DFT results

* amorphous phase of La₂Hf₂O₇, reaction La-O + HCl → La-Cl + H-O of one molecule with one La-O bond, at one 2.55 Å bond picked as typical, with the attacked La bonded to 8 O, and the leaving O to 1 Hf and 3 La at angles of 101°, 111° and 115° to the bond: PBE0-D3(BJ) on r²SCAN+rVV10 geometries (remark: the same calculation in r2SCAN+rVV10 missed its lab check on reaction energies; a learned potential made the glass; other bonds change too; the search is unsure in glasses with a metal; the molecule falls apart with no barrier; the attacked bond doesn't fully break; includes a lasting rearrangement of the glass) net reaction energy E_rxn (reference: molecule in vacuum and empty glass matrix, negative values favorable) -0.26 eV
* cyclo[CH(SiCl₂)CHCHCHCH]* → cyclo[CH(SiCl)CHCHCHCH]* + Cl* on Si/Ti-terminated Ti₅Si₃(0001): optB88-vdW//rev-vdW-DF2 (remark: not checked against measurements; the program warned about an electronic state) reaction energy with each species adsorbed separately -1.06 eV
* amorphous La2Si2O7, reaction La-O + HBr → La-Br + H-O of one molecule with one La-O bond, mean over 3 typical bonds: rev-vdW-DF2 on r²SCAN+rVV10 geometries (remark: the same calculation in r2SCAN+rVV10 missed its lab check on reaction energies; a learned potential made the glass; the search is unsure in glasses with a metal; at some sites the attacked bond doesn't fully break; at some sites it includes a lasting rearrangement of the glass) net reaction energy E_rxn (reference: molecule in vacuum and empty glass matrix, negative values favorable) 0.43 eV
* amorphous WO3, reaction W-O + H2 → W-H + H-O of one molecule with one W-O bond, at one 1.83 Å bond picked as typical, with the attacked W bonded to 6 O, and the leaving O to 2 W at an angle of 112° to the bond: r²SCAN on r²SCAN+rVV10 geometries (remark: the same calculation in r2SCAN+rVV10 missed its lab check on reaction energies; a learned potential made the glass; its cells are open ones, with large voids; the search is unsure in glasses with a metal; reducing the cations instead may be far more favourable; the attacked bond doesn't fully break) net reaction energy E_rxn (reference: molecule in vacuum and empty glass matrix, negative values favorable) 0.89 eV
* the reaction CHOH* → COH* + H* on Mo/Si-terminated tetragonal MoSi2(110): RPBE//rev-vdW-DF2 (remark: not checked against measurements) reaction energy with each species adsorbed separately -0.43 eV
* reaction AlH2(Me-amd)* → AlH2* + Me-amd* on Al-terminated Ni2Al3(10-11), Me-amd: N,N'-dimethylacetamidinate: optB88-vdW//rev-vdW-DF2 (remark: this method puts whole depositions too far uphill) reaction energy with each species adsorbed separately 0.18 eV
* organosilicate glass (SiCOH) with one methyl group to three Si (modelled as Si30C10O55H30), reaction Si-CH3 + HBr → Si-Br + CH4 of one molecule with one Si-CH3 bond, at one 1.84 Å bond picked for a low product, with the attacked Si bonded to 3 O and 1 C, and the leaving C to 3 H and 1 Si at angles of 111°, 111° and 111° to the bond: r²SCAN on r²SCAN+rVV10 geometries (remark: the same calculation in r2SCAN+rVV10 missed its lab check on reaction energies; the glass is a bond-switching model) energy change on reaction (starting from the free gas and the empty glass, by-product lost to the gas phase, negative if energetically favoured) -0.97 eV
* surface reaction Si₂H₆(ads) + Br(ads) → SiH₃SiH₂(ads) + HBr(ads) on Si-terminated HfSi(210) (lattice parameters b < c < a): r²SCAN+rVV10//rev-vdW-DF2 (remark: not checked against measurements; an adsorbate has partly split) reaction energy with each species adsorbed separately 1.25 eV
* hydroxylated hexagonal La2O3(0001), with 10.0 OH per nm², etch step HCl(g) → Cl (on 2 La) + H (on 1 OH) (HCl splitting its H-Cl bond, starting over La and O), 1.20 nm² cell: HSE06-D3(BJ)//r²SCAN+rVV10 (remark: not checked against measurements; the surface has many forms, and lower ones may exist; the surface is metastable, as it has a lower form) E_rxn (product minus isolated reactants) -1.63 eV
* reaction Ni(CH2CHCH)(Cp)* → Ni(Cp)* + CH2CHCH* on Al-terminated NiAl(100): rev-vdW-DF2 (remark: this method puts whole depositions too far uphill) reaction energy with each species adsorbed separately -0.89 eV
* fluorinated w-ZnO(10-10) (11.9 F/nm²), ligand transfer F* + PCl3 → Cl* + PFCl2, which hands Cl to a top Zn atom (originally bonded to 4 F and 1 O), 1.34 nm² cell: HSE06-D3(BJ)//r²SCAN+rVV10 (remark: not checked against measurements; the product has a lower form; the surface is metastable, as it has a lower form) energy of reaction between the separated reactants and the separated products 0.05 eV, desorption energy (E_des) of the gas-phase product 0.67 eV
* a-SiBCN (8 at.% H, Si₂₈B₂₄N₅₄C₈H₁₀ supercell), reaction B-C + HBr → B-Br + H-C of one molecule with one B-C bond, at one 1.65 Å bond picked as typical, with the attacked B bonded to 2 N and 1 C, and the leaving C to 3 B and 1 Si at angles of 103°, 113° and 117° to the bond: r²SCAN+rVV10 (remark: this method missed its lab check on reaction energies; the glass is a bond-switching model; this glass's gap and easiest reactions may be those of defects; the molecule splits at another bond first) net reaction energy E_rxn (reference: molecule in vacuum and empty glass matrix, negative values favorable) -0.86 eV
* acetylacetonate deligation of adsorbed Al(acac)(CH₃)₂ to Al(CH₃)₂* + acac* on the Cu(111) surface, acac: acetylacetonate: optB88-vdW//rev-vdW-DF2 (remark: this method puts whole depositions too far uphill) reaction energy with each species adsorbed separately 1.61 eV
* reaction ZrBr* + H* → Zr* + HBr* on Al-terminated D023-ZrAl3(110): optB88-vdW//rev-vdW-DF2 (remark: this method puts whole depositions too far uphill) reaction energy with each species adsorbed separately 2.69 eV
* the reaction cyclo[CCHCHCHCH]* → cyclo[CCCHCHCH]* + H* on Hf/N-terminated HfN(100): RPBE//rev-vdW-DF2 (remark: not checked against measurements) reaction energy with each species adsorbed separately 0.54 eV
* hydrogenated amorphous SiCN with 21 atomic percent hydrogen (simulated as Si₄₆N₃₂C₂₆H₂₈), reaction Si-N + H2 → Si-H + H-N of one molecule with one Si-N bond, at one 1.79 Å bond picked as typical, with the attacked Si bonded to 4 N, and the leaving N to 3 Si at angles of 115° and 124° to the bond: r²SCAN+rVV10 (remark: this method missed its lab check on reaction energies; the glass is a bond-switching model; this glass's gap and easiest reactions may be those of defects) net reaction energy E_rxn (reference: molecule in vacuum and empty glass matrix, negative values favorable) 1.44 eV